{"formula": "Al diffusion along the Σ13 (431)[-111] symmetric tilt grain boundary in fcc Cu", "xc": "r2SCAN", "remark": "this method missed its lab check; may depend on the cell's width", "aluminum interstitial or interstitialcy migration barrier in the [-111] direction [eV]": 1.51, "aluminum interstitial or interstitialcy migration barrier in the [2-57] direction [eV]": 1.51}